DFT results

[r2SCAN+U] Na₂NiMn₂O₆ (space group #12): mean Bader basin volume (Na) = 8.0 Å³, mean Bader basin volume (Ni) = 8.7 Å³, mean Bader basin volume (Mn) = 6.7 Å³, mean Bader basin volume (O) = 13.3 Å³
[r2SCAN+rVV10] C₁₆H₂₃N₃O₆ (space group #1): mean Bader basin volume (C) = 8.4 Å³, mean Bader basin volume (H) = 5.7 Å³, mean Bader basin volume (O) = 15.8 Å³, mean Bader basin volume (N) = 13.2 Å³
[r2SCAN] WRh₃ (space group #59): mean Bader basin volume (W) = 13.1 Å³, mean Bader basin volume (Rh) = 14.4 Å³
[r2SCAN] Ca₂MgCu₄Si₃ (space group #115): mean Bader basin volume (Ca) = 13.4 Å³, mean Bader basin volume (Mg) = 6.4 Å³, mean Bader basin volume (Cu) = 18.1 Å³, mean Bader basin volume (Si) = 20.9 Å³
[r2SCAN] LaZrAu₂Ga₂ (space group #187): mean Bader basin volume (La) = 23.2 Å³, mean Bader basin volume (Zr) = 14.7 Å³, mean Bader basin volume (Au) = 25.9 Å³, mean Bader basin volume (Ga) = 18.4 Å³
[r2SCAN+rVV10] BaGeS₃ (space group #14): mean Bader basin volume (Ba) = 27.2 Å³, mean Bader basin volume (Ge) = 12.7 Å³, mean Bader basin volume (S) = 28.2 Å³
[r2SCAN+rVV10] K₃LiNp₂S₆ (space group #12): mean Bader basin volume (K) = 20.8 Å³, mean Bader basin volume (Li) = 4.3 Å³, mean Bader basin volume (Np) = 19.2 Å³, mean Bader basin volume (S) = 33.3 Å³
[r2SCAN] TiNi₂Rh (space group #123): mean Bader basin volume (Ti) = 8.8 Å³, mean Bader basin volume (Ni) = 12.1 Å³, mean Bader basin volume (Rh) = 16.3 Å³